Calculated properties

Within CCSD(T)//ωB97X-D3(BJ), the gas-phase dissociation BMe2Ph → BMe2 + Ph (remark: not checked against measurements) is found to have a bond dissociation energy at 0 K of 5.01 eV. the gas-phase dissociation Ge(OH)(iPr-amd) → Ge(iPr-amd) + OH (iPr-amd: N,N'-diisopropylacetamidinato) was studied in PBE0-D3(BJ)//ωB97X-D3(BJ) (remark: not checked against measurements), where its bond dissociation energy at 0 K equals 3.97 eV. Within ωB97M-V//ωB97X-D3(BJ), the splitting of a free MoCl5(NiPr2) molecule into neutral MoCl4(NiPr2) and Cl fragments (remark: not checked against measurements; spin-contaminated) is found to have a bond dissociation energy at 0 K of 0.89 eV. Within PBE0-D3(BJ)//ωB97X-D3(BJ), the gas-phase dissociation Co(vtms)(CO)(NO) → Co(vtms)(CO) + NO (vtms: vinyltrimethylsilane) (remark: not checked against measurements) is found to have a bond dissociation energy at 0 K of 1.96 eV. loss of the hfac ligand from gas-phase InCl2(hfac) to give InCl2 (hfac: hexafluoroacetylacetonato) was studied in B2GP-PLYP-D3(BJ)//ωB97X-D3(BJ) (remark: not checked against measurements), where its bond dissociation energy at 0 K equals 3.96 eV. Within ωB97M-V//ωB97X-D3(BJ), the gas-phase dissociation Co(CO)(NO)(thf) → Co(CO)(thf) + NO (thf: tetrahydrofuran) (remark: not checked against measurements; spin-contaminated) is found to have a bond dissociation energy at 0 K of 1.65 eV. the splitting of a free FeCl(CO)3 molecule into neutral Fe(CO)3 and Cl fragments was studied in CCSD(T)//ωB97X-D3(BJ) (remark: not checked against measurements; some of this molecule's thresholds have a large triples correction; a ground state's spin is unsure; spin-contaminated), where its bond dissociation energy at 0 K equals 3.60 eV. Within ωB97M-V//ωB97X-D3(BJ), the gas-phase dissociation La(NH2)(OiPr)2 → La(OiPr)2 + NH2 (remark: not checked against measurements) is found to have a bond dissociation energy at 0 K of 3.92 eV. the gas-phase dissociation YCl2(NHtBu) → YCl2 + NHtBu was studied in PBE0-D3(BJ)//ωB97X-D3(BJ) (remark: not checked against measurements), where its bond dissociation energy at 0 K equals 3.99 eV. Within ωB97M-V//ωB97X-D3(BJ), the gas-phase dissociation Mn(OH)(hfac) → Mn(hfac) + OH (hfac: hexafluoroacetylacetonato) (remark: not checked against measurements) is found to have a bond dissociation energy at 0 K of 4.39 eV. Within B2GP-PLYP-D3(BJ)//ωB97X-D3(BJ), the gas-phase dissociation YCp2(SiH3) → YCp2 + SiH3 (remark: not checked against measurements) is found to have a bond dissociation energy at 0 K of 2.86 eV. Within CCSD(T)//ωB97X-D3(BJ), the gas-phase dissociation BMe2(NHtBu) → BMe(NHtBu) + CH3 (remark: not checked against measurements) is found to have a bond dissociation energy at 0 K of 4.29 eV. Within CCSD(T)//ωB97X-D3(BJ), the gas-phase dissociation ScCl2(NEtMe) → ScCl2 + NEtMe (remark: not checked against measurements) is found to have a bond dissociation energy at 0 K of 4.30 eV. Within r2SCAN-D4//ωB97X-D3(BJ), the gas-phase dissociation Ti(NHMe)(NMe2)3 → Ti(NMe2)3 + NHMe (remark: not checked against measurements) is found to have a bond dissociation energy at 0 K of 3.54 eV. Within PBE0-D3(BJ)//ωB97X-D3(BJ), removal of the hexamethyldisilazide ligand from TiCl3(hmds) in the gas phase, leaving TiCl3 (hmds: bis(trimethylsilyl)amido) (remark: not checked against measurements) is found to have a bond dissociation energy at 0 K of 3.68 eV. Within CCSD(T)//ωB97X-D3(BJ), the gas-phase dissociation PCl2(NHtBu) → PCl(NHtBu) + Cl (remark: not checked against measurements) is found to have a bond dissociation energy at 0 K of 3.45 eV. the gas-phase dissociation Y(vinyl)3 → Y(vinyl)2 + C2H3 was studied in r2SCAN-D4//ωB97X-D3(BJ) (remark: not checked against measurements), where its bond dissociation energy at 0 K equals 3.29 eV. the gas-phase dissociation Ge(hmds)2 → Ge(hmds) + hmds (hmds: bis(trimethylsilyl)amido) was studied in PBE0-D3(BJ)//ωB97X-D3(BJ) (remark: not checked against measurements), where its bond dissociation energy at 0 K equals 3.47 eV. the mono-THF adduct TiCl4(thf) dissociating in the gas phase to TiCl4 and free tetrahydrofuran (thf: tetrahydrofuran) was studied in r2SCAN-D4//ωB97X-D3(BJ) (remark: not checked against measurements), where its bond dissociation energy at 0 K equals 0.58 eV. the gas-phase dissociation AlMe2(iPr-amd) → AlMe2 + iPr-amd (iPr-amd: N,N'-diisopropylacetamidinato) was studied in ωB97M-V//ωB97X-D3(BJ) (remark: not checked against measurements), where its bond dissociation energy at 0 K equals 5.32 eV. Within r2SCAN-D4//ωB97X-D3(BJ), the gas-phase dissociation IrCp(CO)(thf) → IrCp(CO) + THF (thf: tetrahydrofuran) (remark: not checked against measurements; a ground state's spin is unsure) is found to have a bond dissociation energy at 0 K of 1.06 eV. Within B2GP-PLYP-D3(BJ)//ωB97X-D3(BJ), the gas-phase dissociation BCl2(hfac) → BCl(hfac) + Cl (hfac: hexafluoroacetylacetonato) (remark: not checked against measurements) is found to have a bond dissociation energy at 0 K of 2.61 eV. the gas-phase dissociation SbMe2(NEt2) → SbMe(NEt2) + CH3 was studied in r2SCAN-D4//ωB97X-D3(BJ) (remark: not checked against measurements), where its bond dissociation energy at 0 K equals 2.17 eV. Within r2SCAN-D4//ωB97X-D3(BJ), the gas-phase dissociation Cr(CO)5(PF3) → Cr(CO)4(PF3) + CO (remark: not checked against measurements) is found to have a bond dissociation energy at 0 K of 2.00 eV. the gas-phase dissociation BH(tBu)2 → B(tBu)2 + H was studied in PBE0-D3(BJ)//ωB97X-D3(BJ) (remark: not checked against measurements), where its bond dissociation energy at 0 K equals 4.19 eV. Within CCSD(T)//ωB97X-D3(BJ), the gas-phase dissociation Mn(MeCp)(CO) → Mn(CO) + MeCp (remark: not checked against measurements; spin-contaminated; a ligand is only loosely held, with no true bond) is found to have a bond dissociation energy at 0 K of 2.93 eV. Within CCSD(T)//ωB97X-D3(BJ), the splitting of a free ReOF5 molecule into neutral ReOF4 and F fragments (remark: not checked against measurements; some of this molecule's thresholds have a large triples correction) is found to have a bond dissociation energy at 0 K of 2.76 eV. the gas-phase dissociation ScEt2(OH) → ScEt(OH) + C2H5 was studied in PBE0-D3(BJ)//ωB97X-D3(BJ) (remark: not checked against measurements), where its bond dissociation energy at 0 K equals 2.69 eV. the gas-phase dissociation GeCl2(NHMe2) → GeCl2 + HNMe2 was studied in CCSD(T)//ωB97X-D3(BJ) (remark: not checked against measurements), where its bond dissociation energy at 0 K equals 1.20 eV. the Sc(NCO)2 + NCO dissociation channel of the isolated Sc(NCO)3 molecule was studied in CCSD(T)//ωB97X-D3(BJ) (remark: not checked against measurements), where its bond dissociation energy at 0 K equals 5.44 eV. the gas-phase dissociation MgCp(CF3) → MgCp + CF3 was studied in r2SCAN-D4//ωB97X-D3(BJ) (remark: not checked against measurements), where its bond dissociation energy at 0 K equals 2.69 eV.